Simulation summary

DFT-r2SCAN gives NbWMo₂ (space group Fm3̄m, no. 225) a real part ε1 of the complex permittivity for 633 nm light of -3.0 and an imaginary part of the dielectric function at 633 nm of 22.
DFT-r2SCAN predicts that Hf₂AuSb₃ (space group P4̄m2, no. 115) has an interband part of Im ε(ω) at a photon energy of 0.5 eV of 36, an interband part of Im ε(ω) at a photon energy of 0.75 eV of 36, an interband part of Im ε(ω) at a photon energy of 1 eV of 27, an interband part of Im ε(ω) at a photon energy of 1.25 eV of 19, an interband part of Im ε(ω) at a photon energy of 1.5 eV of 17 and an interband part of Im ε(ω) at a photon energy of 2 eV of 17.